DFT results

Task: estimate the DFT-PBEsol result for carbon diffusion along the Σ5 (310)[001] symmetric tilt grain boundary in fcc rhodium (remark: the same calculation in r2SCAN missed its lab check).
Answer: Em of interstitial C along [001] 0.76 eV and Em of interstitial C along [1-30] 0.97 eV